First-principles data

Compound  Symmetry  System  Functional  Remark  Result
rutile (titanium(IV) oxide)  -  W_{Ti}, charge 0, spin 1, about Cs symmetry, nucleus: O with 1 W at 1.94 Å and 2 Ti at 1.96 to 2.06 Å, 2.06 Å from the atom with the most spin  DFT-HSE06  -  isotropic ¹⁷O hyperfine coupling a 3.09 MHz; axial ¹⁷O hyperfine coupling b (A∥ = a + 2b) -1.65 MHz; quadrupole coupling eQVzz/h of ¹⁷O 1.30 MHz; field-gradient asymmetry η 0.71; net spin on the atom (in its Voronoi cell) 0.015 electrons; net s spin on the atom (in its PAW sphere) -0.001 electrons
rutile tin(IV) oxide  P4_2/mnm, tetragonal  Sb_{Sn}–Zn_{Sn} complex, charge +1, spin 1, about C1 symmetry, nucleus: O with 2 Sn at 2.17 to 2.18 Å and 1 Zn at 2.22 Å, 2.9 Å from the atom with the most spin  r2SCAN on HSE06 geometries  in a test radical the isotropic part was over 25% off the all-electron value  isotropic ¹⁷O hyperfine coupling a -46.4 MHz; axial ¹⁷O hyperfine coupling b (A∥ = a + 2b) -57.4 MHz
alpha-aluminum(III) oxide  -  Mg_{Al}–Mg_{Al} complex, charge 0, spin 1, about Ci symmetry, nucleus: O with 4 Al at 1.85 to 2.00 Å, 2.62 Å from the atom with the most spin, mean of 2 alike  PBEsol on HSE06 geometries  -  isotropic ¹⁷O hyperfine coupling a -0.09 MHz; axial ¹⁷O hyperfine coupling b (A∥ = a + 2b) -2.68 MHz; quadrupole coupling eQVzz/h of ¹⁷O 1.95 MHz; net spin on the atom (in its Voronoi cell) 0.032 electrons
HfSiO4  I41/amd  Sn on Hf's site, charge +1, spin 1/2, about C1 symmetry, nucleus: O with 1 Si at 1.66 Å and 1 Hf at 2.12 Å, with the most spin  DD-PBE0 on HSE06 geometries  -  isotropic ¹⁷O hyperfine coupling a -58.0 MHz; axial ¹⁷O hyperfine coupling b (A∥ = a + 2b) -96.3 MHz; quadrupole coupling eQVzz/h of ¹⁷O -10.3 MHz; net spin on the atom (in its Voronoi cell) 0.603 electrons
m-hafnium(IV) oxide  -  Os_{Hf}, charge +3, spin 1/2, about C1 symmetry, nucleus: O with 1 Os at 2.16 Å, 3 Hf at 2.19 to 2.29 Å and 1 O at 2.47 Å, 2.16 Å from the atom with the most spin  DD-PBE0 on HSE06 geometries  -  isotropic ¹⁷O hyperfine coupling a -2.13 MHz; axial ¹⁷O hyperfine coupling b (A∥ = a + 2b) -3.64 MHz; quadrupole coupling eQVzz/h of ¹⁷O -5.12 MHz; net spin on the atom (in its Voronoi cell) 0.018 electrons
monoclinic zirconium(IV) oxide  -  Al_{Zr}–N_{O} complex, charge +1, spin 1/2, on the O site with 3 Zr at a mean 2.09 Å, about C1 symmetry, nucleus: O with 3 Zr at 2.11 to 2.23 Å and 1 Al at 2.41 Å, 2.7 Å from the atom with the most spin  PBEsol on HSE06 geometries  this charge is never the stable one  isotropic ¹⁷O hyperfine coupling a -5.96 MHz; axial ¹⁷O hyperfine coupling b (A∥ = a + 2b) -4.87 MHz; quadrupole coupling eQVzz/h of ¹⁷O -0.26 MHz; net spin on the atom (in its Voronoi cell) 0.030 electrons
B4 zinc monoxide  -  Mo_{Zn}, charge +3, spin 1/2, about Cs symmetry, nucleus: O with 4 Zn at 1.94 to 1.98 Å, 4.02 Å from the atom with the most spin, mean of 2 alike  r2SCAN on HSE06 geometries  in a test radical the isotropic part was over 25% off the all-electron value  isotropic ¹⁷O hyperfine coupling a -3.17 MHz; axial ¹⁷O hyperfine coupling b (A∥ = a + 2b) -0.57 MHz
hexagonal La2O3  P-3m1  Ge on La's site next to Ge on La's site, charge +1, spin 1/2, about C1 symmetry, nucleus: O with 5 La at 2.42 to 2.82 Å, 3.31 Å from the atom with the most spin, mean of 2 alike  PBEsol on HSE06 geometries  this charge is never the stable one  isotropic ¹⁷O hyperfine coupling a -8.45 MHz; axial ¹⁷O hyperfine coupling b (A∥ = a + 2b) -4.10 MHz; quadrupole coupling eQVzz/h of ¹⁷O 1.07 MHz; net spin on the atom (in its Voronoi cell) 0.034 electrons
HfZrO4  Pc  Mn on Hf's site, polar orthorhombic phase, Hf and Zr in alternate (001) planes, charge 0, spin 3/2, about C1 symmetry, nucleus: O with 1 Mn at 1.90 Å, 1 Hf at 2.07 Å and 1 Zr at 2.21 Å, 1.9 Å from the atom with the most spin  DD-PBE0 on HSE06 geometries  -  isotropic ¹⁷O hyperfine coupling a 1.08 MHz; axial ¹⁷O hyperfine coupling b (A∥ = a + 2b) 4.29 MHz; quadrupole coupling eQVzz/h of ¹⁷O -5.00 MHz; net spin on the atom (in its Voronoi cell) -0.019 electrons
zircon (ZrSiO4)  -  H_{i}, charge 0, spin 1/2, about C1 symmetry, nucleus: O with 1 Si at 1.61 Å and 2 Zr at 2.19 Å, 2.19 Å from the atom with the most spin  PBEsol on HSE06 geometries  this charge is never the stable one  isotropic ¹⁷O hyperfine coupling a 5.43 MHz; axial ¹⁷O hyperfine coupling b (A∥ = a + 2b) -0.93 MHz; net spin on the atom (in its Voronoi cell) 0.032 electrons
beta-gallium sesquioxide  C2/m, monoclinic  Fe_{Ga}–Zn_{Ga} complex, charge +2, spin 3, on the Ga site with 4 O at a mean 1.84 Å and the Ga site with 6 O at a mean 2.00 Å, about C1 symmetry, nucleus: O with 3 Ga at 1.86 to 2.02 Å, 6.53 Å from the atom with the most spin  r2SCAN on HSE06 geometries  the ground state is unsure; in a test radical the isotropic part was over 25% off the all-electron value  isotropic ¹⁷O hyperfine coupling a -9.50 MHz; axial ¹⁷O hyperfine coupling b (A∥ = a + 2b) -6.82 MHz
rutile GeO2  P42/mnm  Co on Ge's site, charge 0, spin 1/2, about D2h symmetry, nucleus: O with 3 Ge at 1.86 to 1.91 Å, 3.46 Å from the atom with the most spin, mean of 4 alike  r2SCAN on HSE06 geometries  in a test radical the isotropic part was over 25% off the all-electron value  isotropic ¹⁷O hyperfine coupling a 0.68 MHz; axial ¹⁷O hyperfine coupling b (A∥ = a + 2b) 0.39 MHz
rocksalt magnesium monoxide  -  B_{Mg}–F_{O} complex, charge -1, spin 1/2, about Cs symmetry, nucleus: O with 1 B at 1.41 Å and 5 Mg at 2.01 to 2.42 Å, 1.41 Å from the atom with the most spin  r2SCAN on HSE06 geometries  in a test radical the isotropic part was over 25% off the all-electron value  isotropic ¹⁷O hyperfine coupling a -24.9 MHz; axial ¹⁷O hyperfine coupling b (A∥ = a + 2b) -14.7 MHz
alpha-quartz SiO2  P3221  S on O's site next to interstitial Na, charge 0, spin 1/2, about C1 symmetry, nucleus: O with 2 Si at 1.59 to 1.69 Å, 1.69 Å from the atom with the most spin  DFT-HSE06  -  isotropic ¹⁷O hyperfine coupling a -155 MHz; axial ¹⁷O hyperfine coupling b (A∥ = a + 2b) -11.8 MHz; quadrupole coupling eQVzz/h of ¹⁷O -5.04 MHz; field-gradient asymmetry η 0.24; net spin on the atom (in its Voronoi cell) 0.092 electrons; net s spin on the atom (in its PAW sphere) 0.017 electrons
bixbyite yttrium sesquioxide  -  F_{O}–Ge_{Y} complex, charge -1, spin 1/2, on the Y site with 6 O at a mean 2.28 Å, about C1 symmetry, nucleus: O with 3 Y at 2.13 to 2.22 Å, 3.39 Å from the atom with the most spin  DD-PBE0 on HSE06 geometries  -  isotropic ¹⁷O hyperfine coupling a -10.9 MHz; axial ¹⁷O hyperfine coupling b (A∥ = a + 2b) -1.86 MHz; quadrupole coupling eQVzz/h of ¹⁷O 1.27 MHz; net spin on the atom (in its Voronoi cell) 0.024 electrons
cubic diindium trioxide  -  N_{O}–Zn_{In} complex, charge -1, spin 1/2, on the In site with 6 O at a mean 2.19 Å, about C1 symmetry, nucleus: O with 1 Zn at 2.07 Å and 3 In at 2.18 to 2.24 Å, 2.92 Å from the atom with the most spin  DFT-HSE06  -  isotropic ¹⁷O hyperfine coupling a -9.79 MHz; axial ¹⁷O hyperfine coupling b (A∥ = a + 2b) -4.80 MHz; quadrupole coupling eQVzz/h of ¹⁷O 1.74 MHz; field-gradient asymmetry η 0.29; net spin on the atom (in its Voronoi cell) 0.025 electrons; net s spin on the atom (in its PAW sphere) 0.001 electrons